Computed values

Crystal	Space group	System	Method	Result
CuNa2As	Cmcm, #63	-	PET-MAD-S 1.6 (machine-learned potential)	incompressibility 32 GPa
Sn2In6AgAu7	Pmm2, #25	neutral In self-interstitial, supercell of 32 atoms	optB88-vdW	DOS within ~0.4 eV of E_F 0.334 states/eV per atom